{"compound": "RbKMn₂Cl₆", "space_group": "Cmmm, #65", "method": "GGA-PBEsol", "Voigt–Reuss–Hill shear modulus [GPa]": 16.63, "Young's modulus E in the Hill approximation [GPa]": 43.33, "highest spin magnetic moment among all atomic sites [μB]": 4.443, "mixing energy relative to KMnCl₃ and RbMnCl₃ in the P4/mbm structure [meV per atom]": 2.286, "Poisson's ratio from the Hill-averaged bulk and shear moduli": 0.302, "isotropic aggregate V_P [km/s]": 4.393}
{"compound": "MnPdPt4", "space_group": "C2/m", "method": "PET-OMat-S (machine-learned potential)", "remark": "not the ground state", "Voigt–Reuss–Hill shear modulus [GPa]": 55.63, "Young's modulus E in the Hill approximation [GPa]": 148.1, "maximum phonon frequency at Γ (simulation cell) [cm-1]": 200.9, "mixing energy relative to MnPt₅ and MnPd₅ in the C2/m structure [meV per atom]": -0.446, "Poisson's ratio from the Hill-averaged bulk and shear moduli": 0.331, "isotropic aggregate V_P [km/s]": 3.588}
{"compound": "Sn2AsTe", "space_group": "R-3m", "method": "MACE-MPA-0 (machine-learned potential)", "Voigt–Reuss–Hill shear modulus [GPa]": 23.94, "Young's modulus E in the Hill approximation [GPa]": 61.68, "elastic stiffness c11 [GPa]": 78.67, "elastic stiffness c12 [GPa]": 27.21, "elastic stiffness c13 [GPa]": 38.40, "elastic stiffness c33 [GPa]": 70.99}
{"compound": "Cr₂Fe", "space_group": "Fmmm, #69", "method": "MEAM (force field)", "Voigt–Reuss–Hill shear modulus [GPa]": 95.25, "Young's modulus E in the Hill approximation [GPa]": 244.2, "Poisson's ratio from the Hill-averaged bulk and shear moduli": 0.282, "isotropic aggregate V_P [km/s]": 6.491, "shear sound speed (polycrystalline) [km/s]": 3.577, "θ_D from elastic constants [K]": 520.1}
{"compound": "Cs₃KNiO₄", "space_group": "Cm, #8", "method": "PET-OMat-S (machine-learned potential)", "Voigt–Reuss–Hill shear modulus [GPa]": 10.65, "Young's modulus E in the Hill approximation [GPa]": 27.25, "maximum phonon frequency at Γ (simulation cell) [cm-1]": 555.7, "mixing energy relative to Cs₄NiO₄ and K₄NiO₄ in the C2/m structure [meV per atom]": 4.695, "Poisson's ratio from the Hill-averaged bulk and shear moduli": 0.280, "isotropic aggregate V_P [km/s]": 2.877}
{"compound": "Ag₂TeI₆", "space_group": "R3̄, #148", "method": "PET-OMat-S+D3(BJ) (machine-learned potential)", "Voigt–Reuss–Hill shear modulus [GPa]": 7.96, "Young's modulus E in the Hill approximation [GPa]": 20.80, "elastic stiffness c11 [GPa]": 34.03, "elastic stiffness c12 [GPa]": 13.15, "elastic stiffness c13 [GPa]": 11.94, "elastic stiffness c33 [GPa]": 22.47}
{"compound": "RuBiAs", "space_group": "P21/c", "method": "SevenNet-0 (machine-learned potential)", "Voigt–Reuss–Hill shear modulus [GPa]": 19.32, "Young's modulus E in the Hill approximation [GPa]": 54.24, "Poisson's ratio from the Hill-averaged bulk and shear moduli": 0.403, "isotropic aggregate V_P [km/s]": 3.479, "shear sound speed (polycrystalline) [km/s]": 1.400, "θ_D from elastic constants [K]": 169.5}
{"compound": "ZrTaN₃", "space_group": "Pnma, #62", "method": "PET-MAD-S 1.6 (machine-learned potential)", "Voigt–Reuss–Hill shear modulus [GPa]": 130.2, "Young's modulus E in the Hill approximation [GPa]": 337.8, "Poisson's ratio from the Hill-averaged bulk and shear moduli": 0.297, "isotropic aggregate V_P [km/s]": 6.791, "shear sound speed (polycrystalline) [km/s]": 3.649, "θ_D from elastic constants [K]": 551.0}